We ran r2SCAN+rVV10 on the reaction O-H* + CoCp2 → O-Co(C5H5)* + CpH (first ligand exchange) on hydroxylated alpha-Al2O3 (0001) surface with 15.3 bridging OH groups per square nanometre (slab model with a 1.37 nm² lateral cell) (remark: its electronic state is in doubt) and found that its product-state bond length of the newly formed Co–O bond is 1.88 Å.